First-principles data

| Formula | Case | Functional | Remark | Binding energy (positive if bound) relative to 2 separate atoms of interstitial H 9.1 Å into the In0.5Ga0.5As (Fermi level at the VBM of In0.5Ga0.5As) [eV] | Binding energy (positive if bound) relative to 2 separate atoms of interstitial H 9.1 Å into the In0.5Ga0.5As (Fermi level at mid-gap of In0.5Ga0.5As) [eV] | Binding energy (positive if bound) relative to 2 separate atoms of interstitial H 9.1 Å into the In0.5Ga0.5As (Fermi level at the CBM of In0.5Ga0.5As) [eV] |
|---|---|---|---|---|---|---|
| regular As-As bond with added 2 H near the interface of Al$_{2}$O$_{3}$ on As-terminated In$_{0.5}$Ga$_{0.5}$As(001) | in In$_{0.5}$Ga$_{0.5}$As, 1.2 Å from the lower As-terminated In$_{0.5}$Ga$_{0.5}$As(001)/Al$_{2}$O$_{3}$ interface (no. 2) | HSE06 | one site in one model; a lower state of another sort isn't counted; not checked against measurements | 1.70 | 2.22 | 2.74 |